First-principles data

Task: estimate the DFT (PBEsol) result for substitutional Sb on the Zr site in HfZrO₄ in C2/m (Sb doping level: 25%).
Answer: total magnetization of the cell 1 μ_B and largest single-site spin moment (m_max) 0.478 μ_B

Q: What does r2SCAN meta-GGA give for substitutional P on the Se site (site 1 of 2) in KNaLi₂Se₂ in P4mm (25% P-doped, under +1% (001) epitaxial strain)?
A: The total magnetization of the cell is 1 μ_B and the largest single-site spin moment (m_max) is 0.268 μ_B.

Q: What does DFT (PBE) give for Ge substituting for Ga (next to 4 As) in InGaPAs in P3m1 (1 in 9) (remark: doubtful)?
A: The total magnetization of the cell is 0.079 μ_B and the largest single-site spin moment (m_max) is 0.012 μ_B.

Task: estimate the DFT (PBEsol) result for substitutional Hg on the B site in w-BN (1 in every 18 substituted).
Answer: total magnetization of the cell 1 μ_B and largest single-site spin moment (m_max) 0.121 μ_B

Q: What does DFT (PBE) give for substitutional As on the Zn site in Mg₂ZnSSe₂ in I4̄m2 (As doping level: 20%)?
A: The total magnetization of the cell is 1 μ_B and the largest single-site spin moment (m_max) is 0.309 μ_B.

Q: What does DFT (PBEsol) give for a neutral Al vacancy (site 5 of 5) in GaAl5N6 in P3m1 (48-atom cell) (remark: doubtful: the moment doesn't fit the electron count, so bands are partly filled on this k-mesh)?
A: The total magnetization of the cell is 1.626 μ_B and the largest single-site spin moment (m_max) is 0.319 μ_B.

Task: estimate the B3LYP result for substitutional Pb on the Al site (site 1 of 2) in YTiAl₂O₆ in R3 (Pb doping level: 25%).
Answer: total magnetization of the cell 1 μ_B

Task: estimate the DFT (PBE) result for substitutional N on the C site (site 3 of 5) in PbSi₄C₅ in R3m (1 in every 15 substituted) (remark: doubtful).
Answer: total magnetization of the cell 0.231 μ_B and largest single-site spin moment (m_max) 0.029 μ_B

Task: estimate the DFT (PBEsol) result for a neutral vacancy on the La sublattice in LaYAl₂O₆ in R32 (40-atom supercell).
Answer: total magnetization of the cell 2.998 μ_B and largest single-site spin moment (m_max) 0.270 μ_B

Task: estimate the DFT (PBE) result for a neutral vacancy on the In sublattice in ScZnInO₄ in Imma (28-atom supercell).
Answer: total magnetization of the cell 3 μ_B and largest single-site spin moment (m_max) 0.356 μ_B

Task: estimate the DFT (PBEsol) result for substitutional N on the O site (site 3 of 8) in SiO₂ in P1 (1 in every 16 substituted).
Answer: total magnetization of the cell 1 μ_B and largest single-site spin moment (m_max) 0.290 μ_B

Task: estimate the AM05 result for a neutral vacancy on the Se sublattice in a sheet of HfSSe (36-atom supercell) (remark: doubtful).
Answer: total magnetization of the cell 0.322 μ_B and largest single-site spin moment (m_max) 0.032 μ_B

Q: What does r2SCAN meta-GGA give for a neutral N vacancy (site 6 of 6) in GaAl2N3 in Cm (24-atom cell) (remark: doubtful: the moment doesn't fit the electron count, so bands are partly filled on this k-mesh)?
A: The total magnetization of the cell is 0.625 μ_B and the largest single-site spin moment (m_max) is 0.076 μ_B.

Task: estimate the DFT (PBE) result for substitutional vanadium on the Sn site in kesterite Cu₂ZnSnS₄ (1 in every 4 substituted).
Answer: total magnetization of the cell 1 μ_B and largest single-site spin moment (m_max) 1.076 μ_B

Task: estimate the r2SCAN meta-GGA result for a neutral Si vacancy in zinc-blende SiGe in F-43m (54-atom cell) (remark: doubtful).
Answer: total magnetization of the cell 0.249 μ_B and largest single-site spin moment (m_max) 0.022 μ_B

Task: estimate the PBE+D3 result for a neutral vacancy on the As sublattice (site 4 of 6) in AlB₅As₆ in Pm (24-atom supercell) (remark: doubtful: the moment doesn't fit the electron count, so bands are partly filled on this k-mesh).
Answer: total magnetization of the cell 0.548 μ_B and largest single-site spin moment (m_max) 0.113 μ_B